r²SCAN predicts that an O atom (bonded to 1 In, 1 Ga and 1 Zn; 3.07 Å from the defect) at an O vacancy holding one H (charge +1; as H on metal; the missing O was bonded to 1 In and 2 Zn; nearest metals Zn at 1.8 Å, Zn at 1.9 Å, In at 2.8 Å, Zn at 2.8 Å and Zn at 3.3 Å) in non-crystalline In–Ga–Zn oxide with [In]:[Ga]:[Zn] = 1:1:2 (remark: not checked against measurements; a learned potential made the glass; without the cell's charged background, about 0.2 eV higher per unit of positive charge; with the core hole its sign may differ) has an initial-state contribution to the O 1s binding energy shift from the average over O atoms in the defect-free film of 0.34 eV and an initial-state O 1s core-level binding energy shift relative to the same atom in the defect-free structure of -0.02 eV.
r²SCAN gives an O atom (neighbours Ga at 1.80 Å (which has 4 O), Zn at 1.95 Å (4 O), Ga at 1.95 Å (5 O)) in low-density amorphous InGaZnO$_4$ (5.24 g/cm³) (defect-free, melt-quenched sample 2) (remark: not checked against measurements; a learned potential made the glass) an initial-state contribution to the O 1s binding energy shift from the average over O atoms in the defect-free film of 0.02 eV.
r²SCAN predicts that an O atom (bonded to 2 In, 1 Ga and 1 Zn; 2.58 Å from the defect) at an O vacancy (charge 0; the missing O was bonded to 2 In, 1 Ga and 1 Zn; nearest metals In at 1.5 Å, In at 1.7 Å, Ga at 2.3 Å, Zn at 2.9 Å and Ga at 3.4 Å) in non-crystalline In–Ga–Zn oxide with [In]:[Ga]:[Zn] = 3:1:2 (remark: not checked against measurements; a learned potential made the glass; includes a lasting rearrangement of the glass; with the core hole its sign may differ) has an initial-state contribution to the O 1s binding energy shift from the average over O atoms in the defect-free film of 0.51 eV and an initial-state O 1s core-level binding energy shift relative to the same atom in the defect-free structure of 0.17 eV.
r²SCAN gives an O atom (bonded to 3 In; 2.38 Å from the defect) at interstitial H (charge -1; as a hydroxyl; nearest metals Ga at 2.3 Å, In at 2.5 Å, In at 2.7 Å, In at 2.9 Å and Zn at 3.2 Å) in non-crystalline In–Ga–Zn oxide with [In]:[Ga]:[Zn] = 2:2:1 (remark: not checked against measurements; a learned potential made the glass; metals trap two of the electrons, and in HSE06 such forms are almost never as stable as charge +1; without the cell's charged background, about 0.2 eV higher per unit of positive charge; with the core hole its sign may differ) an initial-state contribution to the O 1s binding energy shift from the average over O atoms in the defect-free film of -0.53 eV and an initial-state O 1s core-level binding energy shift relative to the same atom in the defect-free structure of 0.01 eV.
r²SCAN gives an O atom (bonded to 3 In and 1 Zn; 3.87 Å from the defect) at interstitial H (charge -1; as H on metal; nearest metals Zn at 1.7 Å, In at 2.0 Å, Zn at 2.7 Å, In at 2.8 Å and In at 3.2 Å) in amorphous In-Zn oxide (In:Zn = 2:1) (remark: not checked against measurements; a learned potential made the glass; usually not the lowest form at this charge; without the cell's charged background, about 0.2 eV higher per unit of positive charge; with the core hole its sign may differ) an initial-state contribution to the O 1s binding energy shift from the average over O atoms in the defect-free film of -0.22 eV and an initial-state O 1s core-level binding energy shift relative to the same atom in the defect-free structure of 0.16 eV.
r²SCAN gives an O atom (bonded to 4 Zn; 3.37 Å from the defect) at an O vacancy holding one H (charge -1; as H on metal; the missing O was bonded to 1 In, 1 Ga and 1 Zn; nearest metals Zn at 1.8 Å, In at 1.8 Å, In at 2.8 Å, In at 2.9 Å and Ga at 3.1 Å) in non-crystalline In–Ga–Zn oxide with [In]:[Ga]:[Zn] = 4:2:3 (remark: not checked against measurements; a learned potential made the glass; metals trap two of the electrons, and in HSE06 such forms are almost never as stable as charge +1; without the cell's charged background, about 0.2 eV higher per unit of positive charge; with the core hole its sign may differ) an initial-state contribution to the O 1s binding energy shift from the average over O atoms in the defect-free film of -0.28 eV and an initial-state O 1s core-level binding energy shift relative to the same atom in the defect-free structure of 0.10 eV.
r²SCAN predicts that an O atom (bonded to 2 In and 1 Zn; 3.00 Å from the defect) at interstitial H (charge +1; as a hydroxyl; nearest metals Zn at 2.6 Å, In at 2.7 Å, In at 2.7 Å, In at 2.9 Å and Zn at 2.9 Å) in non-crystalline In–Ga–Zn oxide with [In]:[Ga]:[Zn] = 5:1:6 (remark: not checked against measurements; a learned potential made the glass; without the cell's charged background, about 0.2 eV higher per unit of positive charge; with the core hole its sign may differ) has an initial-state contribution to the O 1s binding energy shift from the average over O atoms in the defect-free film of -0.02 eV and an initial-state O 1s core-level binding energy shift relative to the same atom in the defect-free structure of 0.18 eV.
r²SCAN predicts that an O atom (bonded to 2 In and 2 Zn; 2.94 Å from the defect) at an O vacancy (charge 0; the missing O was bonded to 2 In and 3 Zn; nearest metals Zn at 1.7 Å, In at 2.0 Å, Zn at 2.2 Å, Zn at 2.6 Å and In at 2.6 Å) in indium zinc oxide (amorphous, 1 In per 1 Zn) (remark: not checked against measurements; a learned potential made the glass; with the core hole its sign may differ) has an initial-state contribution to the O 1s binding energy shift from the average over O atoms in the defect-free film of -0.01 eV and an initial-state O 1s core-level binding energy shift relative to the same atom in the defect-free structure of 0.06 eV.
r²SCAN gives an O atom (bonded to 1 Ga and 2 Zn; 3.33 Å from the defect) at an O vacancy holding one H (charge -1; as H on metal; the missing O was bonded to 1 In, 1 Ga and 1 Zn; nearest metals Zn at 1.5 Å, Ga at 1.6 Å, In at 2.4 Å, Ga at 3.1 Å and Zn at 3.3 Å) in non-crystalline In–Ga–Zn oxide with [In]:[Ga]:[Zn] = 1:3:2 (remark: not checked against measurements; a learned potential made the glass; the structure isn't a minimum in HSE06; metals trap two of the electrons, and in HSE06 such forms are almost never as stable as charge +1; without the cell's charged background, about 0.2 eV higher per unit of positive charge; with the core hole its sign may differ) an initial-state contribution to the O 1s binding energy shift from the average over O atoms in the defect-free film of -0.54 eV and an initial-state O 1s core-level binding energy shift relative to the same atom in the defect-free structure of -0.27 eV.
r²SCAN gives an O atom (bonded to 1 In, 2 Ga and 1 Zn; 3.44 Å from the defect) at an O vacancy (charge +2; the missing O was bonded to 2 Ga and 1 Zn; nearest metals Zn at 2.0 Å, Ga at 2.2 Å, Ga at 2.3 Å, Ga at 2.5 Å and Ga at 3.3 Å) in amorphous In-Ga-Zn oxide (In:Ga:Zn = 2:1:1) (remark: not checked against measurements; a learned potential made the glass; without the cell's charged background, about 0.2 eV higher per unit of positive charge; with the core hole its sign may differ) an initial-state contribution to the O 1s binding energy shift from the average over O atoms in the defect-free film of 1.04 eV and an initial-state O 1s core-level binding energy shift relative to the same atom in the defect-free structure of 0.30 eV.
r²SCAN gives an O atom (bonded to 1 In and 2 Ga; 2.94 Å from the defect) at an O vacancy (charge +2; the missing O was bonded to 2 In and 2 Ga; nearest metals In at 2.1 Å, Ga at 2.4 Å, Ga at 2.5 Å, In at 2.5 Å and Ga at 3.6 Å) in indium gallium oxide (amorphous, 1 In per 2 Ga) (remark: not checked against measurements; a learned potential made the glass; without the cell's charged background, about 0.2 eV higher per unit of positive charge; with the core hole its sign may differ) an initial-state contribution to the O 1s binding energy shift from the average over O atoms in the defect-free film of 0.40 eV and an initial-state O 1s core-level binding energy shift relative to the same atom in the defect-free structure of 0.39 eV.
r²SCAN predicts that an O atom (bonded to 2 In and 2 Ga; 3.83 Å from the defect) at an O vacancy (charge 0; the missing O was bonded to 1 In and 2 Ga; nearest metals Ga at 2.0 Å, In at 2.0 Å, Ga at 2.7 Å, Ga at 3.2 Å and In at 3.5 Å) in indium gallium oxide (amorphous, 3 In per 1 Ga) (remark: not checked against measurements; a learned potential made the glass; with the core hole its sign may differ) has an initial-state contribution to the O 1s binding energy shift from the average over O atoms in the defect-free film of 0.56 eV and an initial-state O 1s core-level binding energy shift relative to the same atom in the defect-free structure of -0.10 eV.